Computed values

zinc-blende SiGe in F-43m, (110) surface, 9.8 Å film, hydrogen-capped
functional: PBEsol
surface energy referenced to the bulk and molecular H2: 0.263 J m⁻²